Relaxed structures from a DFT study of the reaction CH3* → CH2* + H* (decomposition of an adsorbed fragment; the group's H moves to a surface As atom that is bonded to its site, and its C atom bonds to a surface In atom that is two bonds from its site) at two bonded surface atoms (In-CH3 and As-H) on otherwise clean InAs(110)

They can include metastable forms and reference structures, such as a clean host or a free molecule. Learned potentials proposed many of the starting structures, and made any amorphous part.

A slab (As30CH16In30), relaxed in r2SCAN+rVV10 with the first 24 atoms held:
77
Lattice="12.9031 0 0 0 12.1652 0 0 0 25" pbc="T T F"
H 0 1.01 6
H 4.301 1.01 6
H 8.602 1.01 6
H 0 7.093 6
H 4.301 7.093 6
H 8.602 7.093 6
H 2.151 3.679 6.18
H 6.452 3.679 6.18
H 10.753 3.679 6.18
H 2.151 9.761 6.18
H 6.452 9.761 6.18
H 10.753 9.761 6.18
In 0 0 7.429
In 4.301 0 7.429
In 8.602 0 7.429
As 2.151 4.562 7.429
As 6.452 4.562 7.429
As 10.753 4.562 7.429
In 0 6.083 7.429
In 4.301 6.083 7.429
In 8.602 6.083 7.429
As 2.151 10.645 7.429
As 6.452 10.645 7.429
As 10.753 10.645 7.429
In 2.151 2.94 9.518
In 10.753 2.95 9.537
In 6.449 2.951 9.535
In 2.163 9.033 9.539
In 6.445 9.028 9.532
In 10.745 9.033 9.534
As -0.001 1.421 9.61
As 4.302 1.421 9.61
As 8.601 1.432 9.601
As 0 7.52 9.598
As 4.302 7.497 9.619
As 8.6 7.507 9.609
As 6.454 4.436 11.721
As 10.748 4.435 11.73
As 2.154 4.456 11.678
In 8.598 5.975 11.731
In 12.894 5.97 11.7
As 2.155 10.502 11.743
As 6.46 10.511 11.721
As 10.738 10.523 11.718
In 0.001 12.034 11.719
In 4.308 12.037 11.721
In 8.595 12.065 11.717
In 4.318 5.975 11.758
In 2.165 2.909 13.818
As -0.001 7.555 13.823
As 4.324 1.423 13.87
As 12.895 1.426 13.863
As 8.562 1.453 13.855
In 10.734 2.943 13.942
As 4.319 7.436 13.928
As 8.588 7.499 13.891
In 6.414 9.028 13.938
In 10.726 9.051 13.938
In 6.422 3.036 13.982
In 2.219 9.019 13.973
In 12.717 5.619 15.521
In 8.594 11.634 15.535
In 12.901 11.601 15.543
In 8.573 5.519 15.598
In 4.305 11.608 15.567
As 2.217 4.614 15.853
In 4.572 6.044 16.186
As 6.463 4.216 16.321
As 10.724 4.208 16.298
As 2.147 10.333 16.284
As 6.462 10.326 16.263
As 10.74 10.335 16.262
H 1.983 3.638 16.986
H 3.353 7.822 17.871
C 4.264 7.233 17.972
H 5.112 7.904 18.11
H 4.182 6.568 18.832

A slab (As30CH16In30), relaxed in r2SCAN+rVV10 with the first 24 atoms held:
77
Lattice="12.9031 0 0 0 12.1652 0 0 0 25" pbc="T T F"
H 0 1.01 6
H 4.301 1.01 6
H 8.602 1.01 6
H 0 7.093 6
H 4.301 7.093 6
H 8.602 7.093 6
H 2.151 3.679 6.18
H 6.452 3.679 6.18
H 10.753 3.679 6.18
H 2.151 9.761 6.18
H 6.452 9.761 6.18
H 10.753 9.761 6.18
In 0 0 7.429
In 4.301 0 7.429
In 8.602 0 7.429
As 2.151 4.562 7.429
As 6.452 4.562 7.429
As 10.753 4.562 7.429
In 0 6.083 7.429
In 4.301 6.083 7.429
In 8.602 6.083 7.429
As 2.151 10.645 7.429
As 6.452 10.645 7.429
As 10.753 10.645 7.429
In 2.129 2.941 9.526
In 6.456 2.933 9.517
In 10.77 2.942 9.529
In 2.149 9.037 9.538
In 6.455 9.024 9.529
In 10.756 9.044 9.542
As 0.001 1.402 9.631
As 4.292 1.429 9.606
As 8.609 1.428 9.605
As -0.001 7.509 9.607
As 4.298 7.506 9.608
As 8.612 7.511 9.6
As 2.147 4.446 11.717
As 6.482 4.43 11.696
As 10.744 4.403 11.74
In 4.328 5.934 11.7
In 8.621 5.982 11.719
In 12.874 5.956 11.712
As 2.123 10.53 11.717
As 6.459 10.523 11.705
As 10.746 10.546 11.711
In 4.299 12.03 11.705
In 8.6 12.07 11.734
In 12.879 12.102 11.827
As 4.345 1.428 13.849
In 2.088 2.781 13.776
As 4.322 7.511 13.813
As 8.665 7.55 13.839
As 12.857 7.594 13.814
As 8.606 1.372 13.924
In 10.816 2.85 13.922
In 6.497 2.959 13.9
In 6.486 9.036 13.908
In 2.17 9.051 13.92
In 10.776 9.241 14.02
As 12.9 1.255 14.095
In 8.528 5.554 15.478
In 12.397 5.704 15.479
In 4.409 11.617 15.538
In 8.631 11.538 15.649
In 4.62 5.837 15.748
As 1.689 4.33 15.997
As 1.998 10.714 15.974
As 6.486 4.176 16.26
As 10.56 4.17 16.278
As 6.445 10.249 16.282
As 10.772 10.341 16.362
In 12.603 0.278 16.807
H 1.213 3.293 16.991
C 2.906 5.466 17.041
H 2.434 9.69 17.013
H 2.363 6.353 17.359
H 3.237 4.893 17.906

A slab (As30CH16In30), relaxed in r2SCAN+rVV10 with the first 24 atoms held:
77
Lattice="12.9031 0 0 0 12.1652 0 0 0 25" pbc="T T F"
H 0 1.01 6
H 4.301 1.01 6
H 8.602 1.01 6
H 0 7.093 6
H 4.301 7.093 6
H 8.602 7.093 6
H 2.151 3.679 6.18
H 6.452 3.679 6.18
H 10.753 3.679 6.18
H 2.151 9.761 6.18
H 6.452 9.761 6.18
H 10.753 9.761 6.18
In 0 0 7.429
In 4.301 0 7.429
In 8.602 0 7.429
As 2.151 4.562 7.429
As 6.452 4.562 7.429
As 10.753 4.562 7.429
In 0 6.083 7.429
In 4.301 6.083 7.429
In 8.602 6.083 7.429
As 2.151 10.645 7.429
As 6.452 10.645 7.429
As 10.753 10.645 7.429
In 2.15 2.928 9.502
In 6.451 2.96 9.545
In 10.751 2.96 9.546
In 2.156 9.026 9.531
In 6.477 9.03 9.537
In 10.724 9.022 9.523
As 4.309 1.42 9.615
As 8.6 1.44 9.6
As 12.896 1.423 9.606
As 4.313 7.511 9.61
As 8.598 7.476 9.63
As 12.896 7.52 9.597
As 2.134 4.445 11.664
As 6.474 4.444 11.742
As 10.732 4.427 11.748
In 4.311 5.932 11.7
In 12.866 5.961 11.694
As 2.155 10.528 11.71
As 6.485 10.508 11.735
As 10.728 10.521 11.695
In 4.335 12.03 11.725
In 12.881 12.032 11.711
In 8.606 12.084 11.722
In 8.617 6.021 11.829
In 2.11 2.78 13.709
As 4.362 7.585 13.778
As 12.858 7.58 13.789
As 4.324 1.402 13.899
As 12.808 1.399 13.859
As 8.605 1.451 13.889
In 10.621 9.031 13.894
In 2.15 9.053 13.921
In 6.451 2.983 13.959
In 6.623 9.018 13.954
In 10.703 3.071 14.052
As 8.628 7.34 14.078
In 12.546 5.688 15.507
In 12.889 11.574 15.536
In 4.318 11.546 15.553
In 8.618 11.623 15.572
As 2.037 4.569 15.691
In 4.213 5.97 15.741
As 7.076 4.39 16.169
As 2.147 10.289 16.263
As 6.479 10.308 16.287
As 10.747 10.286 16.254
As 10.742 4.214 16.408
In 8.994 6.449 16.794
H 7.358 3.137 16.987
H 2.06 3.74 16.953
C 5.521 5.072 17.186
H 4.961 4.279 17.678
H 5.909 5.781 17.916

A slab (As30CH16In30), relaxed in r2SCAN+rVV10 with the first 24 atoms held:
77
Lattice="12.9031 0 0 0 12.1652 0 0 0 25" pbc="T T F"
H 0 1.01 6
H 4.301 1.01 6
H 8.602 1.01 6
H 0 7.093 6
H 4.301 7.093 6
H 8.602 7.093 6
H 2.151 3.679 6.18
H 6.452 3.679 6.18
H 10.753 3.679 6.18
H 2.151 9.761 6.18
H 6.452 9.761 6.18
H 10.753 9.761 6.18
In 0 0 7.429
In 4.301 0 7.429
In 8.602 0 7.429
As 2.151 4.562 7.429
As 6.452 4.562 7.429
As 10.753 4.562 7.429
In 0 6.083 7.429
In 4.301 6.083 7.429
In 8.602 6.083 7.429
As 2.151 10.645 7.429
As 6.452 10.645 7.429
As 10.753 10.645 7.429
In 2.129 2.926 9.504
In 6.458 2.946 9.536
In 10.761 2.946 9.532
In 2.156 9.029 9.525
In 6.471 9.031 9.54
In 10.735 9.049 9.547
As 4.304 1.429 9.605
As 8.604 1.427 9.612
As 12.894 1.403 9.624
As 4.309 7.51 9.605
As 8.609 7.492 9.617
As 12.893 7.526 9.595
As 2.121 4.43 11.679
As 6.464 4.428 11.738
As 10.741 4.403 11.744
In 4.302 5.911 11.677
In 12.864 5.96 11.683
As 6.493 10.509 11.738
As 10.721 10.539 11.725
As 2.151 10.558 11.671
In 4.343 12.036 11.708
In 8.609 5.976 11.755
In 8.599 12.112 11.775
In 12.87 12.066 11.789
In 2.025 2.724 13.704
As 4.319 1.435 13.848
As 4.329 7.556 13.754
As 12.877 7.607 13.775
In 10.865 2.84 13.917
As 8.69 7.509 13.906
In 2.155 9.091 13.86
As 8.576 1.463 13.952
In 6.418 3.036 14.013
In 6.522 9.035 13.967
In 10.776 9.229 14.041
As 12.883 1.174 14.069
In 8.801 5.488 15.54
In 12.712 5.684 15.455
In 4.399 11.619 15.533
In 8.638 11.599 15.638
As 2.156 4.521 15.706
In 4.298 6.005 15.771
As 1.994 10.699 15.957
As 10.882 4.145 16.29
As 6.461 10.296 16.304
As 10.76 10.37 16.362
As 6.874 3.998 16.492
In 12.614 0.292 16.812
H 2.093 3.723 16.986
H 2.433 9.648 16.969
C 5.672 5.396 17.277
H 6.272 6.217 17.661
H 5.13 4.917 18.091
